Calculated properties

DD-RSH-CAM run on rutile GeO2 (P42/mnm), interstitial Pt (remark: a further charge may be stable; a lower state may be missing; this method missed its lab check) finished: highest stable defect charge state = 4 e, minimum stable charge state = 0.00 e
PBEsol ΔSCF on r2SCAN+rVV10 geometries run on bare θ-TaN(0001), ending in Ta, Hf atom (in Cl2Hf; bonded to 2 Cl, and to 3 Ta of the surface) of reacted HfCl4 (split into Cl2Hf (on Ta) and 2 × Cl (on Ta)), adsorbate coverage of 1.12 per nm² (remark: its lab check passed, but had no case like this; the surface is metastable, as it has a lower form; its calibration, in a metal, may not carry over; other products may be lower; less sure for a transition metal in a compound) finished: Hf 4f7/2 core-level binding energy (CLBE, Fermi-level reference, aligned to one measured peak) = 14.75 eV
B3LYP-D4/C-PCM run on initial intermediate of aqueous cleavage of the Si-O bond in Si(OSiH3)(OH)2-OH, a cluster model for SiO2, by H3PO4 together with H3O⁺, 3 further explicit waters, etchant at 1 mol/L, its parts already together, associative path; at this point: adduct finished: Si(central)–O(leaving) bond length = 1.659 Å
RPBE//rev-vdW-DF2 run on CH3CH2OH(ad) → CH2CH2OH(ad) + H(ad) on Mo(110) with toluene precoverage 1.1 nm⁻², lateral cell area: 1.75 nm² (remark: any barrier to entering the layer is left out) finished: Ea,app (from the gas-phase reactant) = 0.90 eV
LAK on r2SCAN geometries run on Ga2O3 in the amorphous state, O atom (neighbours Ga at 1.89 Å (which has 3 O), Ga at 1.91 Å (4 O), Ga at 1.92 Å (4 O); 3.58 Å from the defect) at an O vacancy holding one H (charge 0; as H on metal; the missing O was bonded to 4 Ga; nearest metals Ga at 1.7 Å, Ga at 2.2 Å, Ga at 2.2 Å, Ga at 2.3 Å and Ga at 3.4 Å) (remark: a learned potential made the glass; this form is never the stable one in HSE06) finished: s-channel spin population in the atom's projector augmented-wave sphere = 0.010 electrons, α minus β p-electron population in the atom's PAW sphere = 0.059 electrons
transition-state theory on PBEsol with r2SCAN+rVV10's prefactor run on isolated Ag_ad on Cu(111) (biaxial tension, ε = 1.5%) (remark: not checked against measurements; only a scale, as the barrier is under 3 kT) finished: jump rate per path along the easiest diffusion direction at 25 °C = 1.9e+11 s⁻¹, jump rate per path along the easiest diffusion direction at 100 °C = 2.8e+11 s⁻¹, jump rate per path along the easiest diffusion direction at 250 °C = 4.3e+11 s⁻¹, jump rate per path along the easiest diffusion direction at 400 °C = 5.4e+11 s⁻¹
RPBE//rev-vdW-DF2 run on Al(CH3)2Cl* → Al(CH3)Cl* + CH3* on the (110) face of IrAl, Al/Ir-terminated, with 7.8 CH3 nm⁻² preadsorbed, lateral cell area: 1.02 nm² (remark: the barrier may be too high, as the path starts above the reactants' lowest state; a structure isn't fully relaxed; it binds differently on the clean surface; the clean surface's value is doubtful) finished: transition-state energy relative to that on the clean surface, both referenced to the gas phase = 4.31 eV
r2SCAN-D4//ωB97X-D3(BJ) run on ligand-transfer intermediate in the gas-phase reaction WO2Cl2 + BBr3 → WO2BrCl + BBr2Cl, singlet state, old and new bonds both present (remark: not checked against measurements) finished: H − H(separated reactants) at 298 K = 30.8 kJ mol⁻¹
r2SCAN+rVV10 on r2SCAN geometries run on an extra Y atom in organosilicate glass (SiCOH) with one methyl group to three Si, charge +2, Fermi level at mid-gap, mean over cells' lowest sites (remark: not checked against measurements; the glass is a bond-switching model) finished: heat of solution relative to bulk Y = 0.23 eV, solution energy relative to an isolated Y atom = -4.11 eV
r2SCAN+rVV10//rev-vdW-DF2 run on BH3* dissociation into BH2* + H* on the Ru(10-15) surface at an acac coverage of 1.8 nm⁻², 1.69 nm² cell, acac: acetylacetonate (remark: not checked against measurements) finished: ΔrE for separately adsorbed species = -0.86 eV
DFT (r2SCAN) run on c-boron nitride, Au_B finished: gold Bader net charge at a total defect charge of +2 = 0.99 e, gold Bader net charge at a total defect charge of +1 = 0.89 e, gold Bader net charge at a total defect charge of 0 = 0.76 e, gold Bader net charge at a total defect charge of -1 = 0.57 e, gold Bader net charge at a total defect charge of -2 = 0.35 e
r2SCAN+rVV10 on rev-vdW-DF2 geometries run on bare (10-10) surface of GaN, ordered monolayer of the thiol C11H25NS (R-SH → RS* + H*, R = 11-aminoundecyl, H* on a surface anion), 4.06 molecules/nm², 2 per cell (remark: not checked against measurements) finished: grafting energy per molecule from the vapour onto the ungrafted surface (favourable when negative) = -3.91 eV
r2SCAN+rVV10 run on β-Si3N4(0001) functionalized with NH2 at 6.0/nm² and NH at 6.0/nm², band of the Si-N stretch of NH2 bonded to Si (mixed with the motion of the slab's own bonds; 4 modes per cell) at the reacting site before the step Ru(chd)(CO)3 → Ru(chd)(CO)2* + CO (chd = 1,3-cyclohexadiene), A_cell = 1.5 nm² (remark: not checked against measurements) finished: IR band intensity per simulation cell (electric field along the surface normal) = 89 km/mol
PBEsol on HSE06 geometries run on zirconium silicate (I4_1/amd, no. 141), F_O-V_Si, charge 0, spin 1/2, about Cs symmetry, nucleus: Zr with 8 O at 2.14 to 2.20 Å, 2.16 Å from the atom with the most spin (remark: the isotropic part lacks core polarization) finished: ⁹¹Zr anisotropic hyperfine coupling constant b (A∥ = a + 2b) = -0.54 MHz
hybrid DFT (HSE06) run on Y adsorbed on free-standing monolayer 1T-PtSe2 finished: favoured charge state q for EF in the middle of the gap = 0.00 e, most positive thermodynamically stable charge = 1 e, lowest stable charge state = -1 e
r2SCAN+rVV10 run on initially bare ZrN(100), after adsorbing 7.2 H per nm², 0.84 nm² cell (remark: a rebuilt layer, which a real surface needn't reach) finished: q_Zr from Bader analysis before modification, averaged over surface Zr that will bond to 1 added H = 1.99 e, average Bader charge on surface Zr atoms with 1 added H, after surface modification = 2.17 e, average backbond length to N before the modification for surface Zr bound to 1 of the added H (intact backbonds only) = 2.268 Å, mean d(Zr–N) of intact back bonds, post-modification, surface Zr with 1 added H = 2.277 Å
HSE06-D3(BJ)//r2SCAN+rVV10 run on monolayer WSe2, etch step ClF3(g) → ClF2 (near the surface, with no covalent bond to it) + F (on 1 Se), where the ClF2 is held as an anion (ClF3 breaking its Cl-F bond), 1.51 nm² slab model (remark: its electronic state is in doubt; its k-points omit Γ, so the gap may be too wide) finished: calculated electronic band gap of the thin slab in the transition structure, with surface states included = 0.55 eV
r2SCAN on HSE06 geometries run on HfZrO4 (Pc), C on O's site next to C on O's site, polar orthorhombic phase, Hf and Zr in alternate (001) planes, charge -1, spin 1/2, on the O site with 2 Hf and 2 Zr at a mean 2.19 Å and the O site with 2 Hf and 2 Zr at a mean 2.19 Å, about C1 symmetry, nucleus: C with 1 C at 1.46 Å, 2 Zr at 2.16 to 2.17 Å and 2 Hf at 2.33 to 2.48 Å, part of the defect, 1.46 Å from the atom with the most spin (remark: this charge is never the stable one) finished: N↑ − N↓ in the atom's Voronoi cell = 0.196 electrons
DFT (PBEsol) run on perovskite BaZrO3 with 1 Zr vacancy and 2 O vacancies in 8 formula units, lowest arrangement found, stress-free, space group Pm, pseudocubic axes a ≤ b ≤ c (remark: the same calculation in r2SCAN+rVV10 missed its lab check; the cell is polar, so this may be a frozen ferroelectric's response; its symmetry isn't settled) finished: soft-mode frequency (E ∥ a) = 41 cm-1, soft-mode wavenumber along b = 41 cm-1, soft phonon frequency for polarization along c = 17 cm-1, soft-mode dielectric strength normalised to the sum over all polar phonons (E ∥ a) = 0.26, ratio of the soft-mode dielectric strength to the ionic permittivity along b = 0.56, soft-mode dielectric strength normalised to the sum over all polar phonons (E ∥ c) = 0.17
LC-ωPBE-D3(BJ)/SMD//B3LYP-D4 run on SiH2(SiH3)-H + H2O2 + NH3 reaction in water oxidizing the Si-H bond (silicon cluster model), 3 extra explicit H2O, preassociated etchant at 1 mol/L, multistep oxidation (remark: this method missed its lab check) finished: activation free energy at 25 °C (largest rise from the reactants or any earlier minimum) = 131.8 kJ mol⁻¹, base-10 logarithm of the per-bond Eyring rate in s⁻¹ at 25 °C and a pre-associated etchant concentration of 1 mol L⁻¹ = -10.3
hybrid DFT (HSE06) run on HfO2 (Pca21), Sc on Hf's site, charge +1, spin 1, about C1 symmetry, nucleus: O with 3 Hf at 2.03 to 2.23 Å, 2.57 Å from the atom with the most spin (remark: a lower, rearranged state exists; the electron may be partly the host's own) finished: ¹⁷O HFC principal value Aii (lowest in magnitude) = 0.55 MHz, ¹⁷O HFC principal value Aii (second largest in magnitude) = 0.79 MHz, oxygen-17 hyperfine interaction tensor eigenvalue farthest from zero = -23.2 MHz, core-polarization contribution to the ¹⁷O isotropic hyperfine coupling constant = 6.72 MHz
DFT (r2SCAN) run on monoclinic zirconium dioxide, Al_Zr-C_O, charge +1, on the O site with 3 Zr at 2.05 to 2.16 Å, atom: Zr with 6 O at 2.05 to 2.31 Å and 1 C at 2.39 Å, 2.2 Å from the defect finished: Zr Bader charge q (ground state) = 2.51 e, Δq_Bader(Zr) relative to the pristine bulk = -0.15 e
RPBE on rescaled rev-vdW-DF2 geometries run on Hf_Sc in ScSi(010) (Sc termination, depth 4.8 Å), cell axes ordered c < a < b (remark: the same calculation in rev-vdW-DF2 missed its lab check on pure metals; run without spin, though it may be magnetic) finished: Hf_Sc defect formation energy with chemical potentials from solid Hf and solid Sc = 0.12 eV
PW6B95-D3(BJ)//ωB97X-D3(BJ) run on homogeneous gas reaction in which MoO2Br2 and Ga(CH3)3 swap ligands to yield MoO2(CH3)Br and Ga(CH3)2Br (remark: not checked against measurements) finished: enthalpic barrier at 298 K from infinitely separated reactants along the singlet reaction path = -4.7 kJ mol⁻¹
r2SCAN+rVV10 run on a-Si2N2O slab carrying 1.7 NH2, 3.4 OH and 3.4 NH per nm² of surface, etch step (*N)(*O)2Si(NH2) + HCl(g) → (*N)(*O)SiCl(NH2) + *OH (HCl breaking the Si-O back bond), fourfold-coordinated Si, initially 1.63/1.64 Å from its O neighbors and 1.71/1.72 Å from its N neighbors, 1.63 Å bond dissociates, 1.18 nm² simulation cell (remark: this method missed its lab check on barriers; a higher saddle may lie on the way; its edge-sharing tetrahedra may be unusually reactive; one patch of a glass that a learned potential made; one site of one small amorphous model; the saddle covers only a later part of the step; the saddle covers only part of the step; the surface is metastable, as it has a lower form) finished: energy barrier for the reverse reaction = 0.28 eV
r2SCAN+rVV10 run on AlN (wurtzite), Zn content 8.33% and Ge content 8.33% of cation sites, 0 GPa, one Al40Zn4Ge4N48 quasirandom supercell, lowest of the unconstrained ferroelectric switching paths found, 48 formula units (remark: not checked against measurements) finished: barrier height for polarization switching = 94.0 meV per formula unit
PBEsol ΔSCF on r2SCAN+rVV10 geometries run on SiO2(101) (α-cristobalite, single SiOH: 4.9 nm⁻²), Ru atom (in C5H5O3Ru; bonded to 3 C, and to 2 O of the surface) of the adsorbed product of the step O-Ru(C5H5)* + O3 → O-Ru(C5H5O3)* (earlier: RuCp2 binds at O-H and loses Cp as CpH), adsorbate coverage of 0.61 per nm² (remark: not checked against measurements; the product may have lower forms; about the mean of a spin-split line; less sure for a transition metal in a compound) finished: core-level Ru 3d5/2 binding-energy shift (relative to Ru bonded to 10 C in gaseous RuCp2) = 0.85 eV
ωB97X-D3(BJ) run on reactant complex of the gas-phase ligand exchange BHCl2 + BH3 → BH2Cl + BH2Cl, singlet state finished: d(B–Cl) for the bond broken by the reaction = 1.77 Å, Mayer bond order of the B–Cl bond broken in the reaction = 1.29, d(B–H) for the bond broken by the reaction = 1.30 Å, Mayer bond order of the B–H bond broken in the reaction = 0.49, B–H distance (bond formed in the reaction) = 1.35 Å, B-H Mayer bond order (bond formed by the reaction) = 0.45
rev-vdW-DF2 run on a 4-atom Ru cluster on monolayer MoTe2, lowest form found, unreacted with the surface (remark: the same calculation in r2SCAN+rVV10 missed its lab check; an atom lies within the surface; includes the cost of raising sunken adatoms to the surface; rests on an intact structure that is metastable against reacting with the surface) finished: cluster binding energy per atom vs. separated adatoms on the surface (positive = bound) = -0.23 eV, detachment energy of one atom to an isolated adatom = 1.16 eV
a collision-limit estimate on ωB97M(2)//PBE0-D3(BJ) run on gas-phase reaction Lu(OMe)3 → Lu(OMe)2 + OMe (remark: not checked against measurements) finished: upper limit of log10 k∞ (k∞ in s⁻¹) at 200 °C = -29.1, upper limit of log10 k∞ (k∞ in s⁻¹) at 300 °C = -20.8, upper limit of log10 k∞ (k∞ in s⁻¹) at 400 °C = -14.9
binary-encounter-Bethe (BEB) theory on G0W0 levels//ωB97X-D3(BJ) run on gaseous Mo(NtBu)2H2, name: bis(tert-butylimido)dihydridomolybdenum (remark: not checked against measurements) finished: total electron-impact ionization cross section at 10 eV = 0.233 Å², total electron-impact ionization cross section at 12 eV = 1.33 Å², total electron-impact ionization cross section at 15 eV = 4.94 Å², total electron-impact ionization cross section at 20 eV = 12.8 Å², total electron-impact ionization cross section at 30 eV = 23.6 Å², total electron-impact ionization cross section at 50 eV = 32.2 Å²
RPBE//r2SCAN+rVV10 run on O/Ir(100) with 0.9 O atoms nm⁻² adsorbed on the originally clean surface, reaction 1/2 O2(g) → O(surface), A = 1.18 nm² per surface cell (remark: r2SCAN+rVV10 missed its lab check) finished: ΔEr averaged over coverage from 0 to this value = -1.64 eV